Simulation summary

[PBEsol on r2SCAN+rVV10 geometries] polar o-phase (Pca21) Hf0.5Zr0.5O2 (101) film with 4 layers of metal ions and vacuum on both sides, polarized along c, alternating planes of hafnium and zirconium, F⁻ attached to the positive face and fluorine substituted for oxygen on the negative face, 1 of each per 37 Å² (remark: not checked against measurements): surface energy per unit area (mean of both faces, relative to the crystal and free HF and H2O at 0 K) = 1.0 J/m², formation energy relative to bulk monoclinic P21/c and gas-phase HF and H2O at 0 K = 611.3 meV per cation, energy of the parent bulk crystal relative to the bulk monoclinic (P21/c) phase = 55.2 meV per cation, formation energy per surface charge pair from the bare film and HF, with H2O as byproduct (negative values are favorable) = -3.390 eV, E_vac(P+ face) − E_vac(P− face) = -0.88 eV
[one-shot HSE06 on r2SCAN+rVV10 orbitals and geometries] a free-standing (001) film of 7 cation layers cut from brookite (Pbca) TiO2, indexed on a 9.2 × 5.4 × 5.1 Å cell, bare (remark: not checked against measurements): surface energy per unit area (mean of both faces) = 0.9 J/m²
[r2SCAN on r2SCAN+rVV10 geometries] β-Ga2O3(100) slab in vacuum (8 cation layers, bulk space group C2/m), indexing cell: 12.2 × 3.0 × 5.8 Å, adsorbates: none (remark: not checked against measurements): surface energy per unit area (mean of both faces) = 0.7 J/m², energy relative to the bulk β (C2/m) phase = 93.0 meV per cation, absolute difference in E_vac between the top and bottom surfaces = 0.00 eV
[one-shot HSE06 on r2SCAN+rVV10 orbitals and geometries] a free-standing (100) film of 6 cation layers cut from antipolar orthorhombic (Pbca) HfO2, indexed on a 10.0 × 5.2 × 5.0 Å cell, with 2 H2O taken up on each face per 26 Å² cell (remark: the same calculation in r2SCAN+rVV10 missed its lab check): surface energy per unit area (mean of both faces, relative to the crystal and free H2O at 0 K) = 0.0 J/m², energy of adsorption on the initially bare film, per H2O (negative when energetically favoured) = -1.631 eV
[r2SCAN on r2SCAN+rVV10 geometries] a free-standing (110) film of 8 cation layers cut from polar orthorhombic (Pca21) ZrO2, polar axis c, 2×1 cell, bare (remark: not checked against measurements): surface energy per unit area (mean of both faces) = 1.7 J/m², energy with respect to the bulk monoclinic (P21/c) phase = 529.4 meV per cation, energy of the parent bulk crystal relative to the bulk monoclinic (P21/c) phase = 50.0 meV per cation, absolute difference in E_vac between the top and bottom surfaces = 0.00 eV
[DFT-PBEsol] NiSi2, (331) surface, fluorite structure, unreconstructed, terrace ending in a whole Si-Ni-Si layer, vicinal to (111), third lowest-energy edge termination in PBEsol at midway chemical potentials, whose least coordinated atom is Si with 4 neighbours, with 1 more Si atom per period than the crystal and its terraces would have (remark: not checked against measurements): surface energy per unit area (chemical potentials midway between the pure elements' limits) = 1.6 J/m²
[optB88-vdW//rev-vdW-DF2] iridium monosilicide (IrSi) (Pnma), (201) facet, outer planes as cut: IrSi/IrSi/Ir/Si at depths of 0.0/1.0/1.2/1.6 Å, axes: 5.6 × 3.3 × 6.3 Å (remark: not checked against measurements): surface energy per unit area = 2.3 J/m²
[r2SCAN on r2SCAN+rVV10 geometries] a free-standing (110) film of 10 cation layers cut from zinc blende (F-43m) AlN, indexed on a 4.4 × 4.4 × 4.4 Å cell, 2×2 cell, with 3 HF taken up on each face per 54 Å² cell (remark: not checked against measurements): surface energy per unit area (mean of both faces, relative to the crystal and free HF at 0 K) = -0.5 J/m², ΔE vs. bulk WZ (P63mc) + free HF at 0 K = -33.9 meV per cation, energy of the crystal that it was cut from relative to the bulk wurtzite (P63mc) phase = 48.1 meV per cation, energy of adsorption on the initially bare film, per HF (negative when energetically favoured) = -3.400 eV
[r2SCAN+rVV10//rev-vdW-DF2] CoSi (P213), (210) surface, outer planes as cut: Co/Si/Si/Co at depths of 0.0/0.1/0.2/0.3 Å (remark: not checked against measurements): surface energy per unit area = 3.1 J/m²
[RPBE//rev-vdW-DF2] copper dialuminide (CuAl2) (I4/mcm), (112) facet, outer planes as cut: Al/Al2Cu2/Al/Al at depths of 0.0/0.7/1.3/2.1 Å, axes: 6.0 × 6.0 × 4.9 Å (remark: not checked against measurements): surface energy per unit area = 1.0 J/m²
[HSE06 on r2SCAN+rVV10 geometries] (100) slab in vacuum with 6 cation layers cleaved from bulk θ-Al2O3 (space group C2/m), planes indexed in a 11.8 × 2.9 × 5.6 Å lattice, strained by -2% along both in-plane axes, bare surfaces (remark: not checked against measurements): surface energy per unit area (mean of both faces, relative to the equally strained crystal) = 0.6 J/m², energy relative to the bulk α (corundum, R-3c) phase without strain = 162.9 meV per cation, energy of the equally strained crystal that it was cut from relative to the bulk α (corundum, R-3c) phase without strain = 67.6 meV per cation, absolute difference in E_vac between the top and bottom surfaces = 0.00 eV
[RPBE//rev-vdW-DF2] pentamolybdenum trisilicide (Mo5Si3) (I4/mcm), (101) facet, outer planes as cut: Mo/Mo/Si/Mo at depths of 0.0/0.7/1.1/1.3 Å, axes: 9.7 × 9.7 × 4.9 Å (remark: not checked against measurements): surface energy per unit area (at mid-range chemical potentials) = 2.3 J/m²